Computed values

When interstitial H near the interface of SiO2 on Si(110) (0.2 Å into the Si from interface 1, bonded to 1 Si at charge +1, bonded to 1 Si at charge -1) is calculated with DFT-r2SCAN (remark: one site in one model; a metastable level in HSE06; its depth differs with its charge; the same calculation in HSE06 missed its lab check), the thermodynamic transition level ε(0/-1) relative to the Si valence band maximum is 0.37 eV. We ran DFT-HSE06 on a dangling bond on an N atom bonded to two Si, near the Si₂N₂O–Si(001) interface (4.6 Å deep in a-Si₂N₂O, measured from interface 1) (remark: one site in one model; one charge is only metastable; this method missed its lab check) and found that its thermodynamic transition level ε(0/-1) relative to the Si valence band maximum is -0.29 eV, its E_c − E(0/-1), Si is 1.42 eV, its defect level (0/-1) above E_V of a-Si₂N₂O is 1.37 eV and its energy from the 0/-1 transition level up to the amorphous Si₂N₂O CBM is 3.64 eV.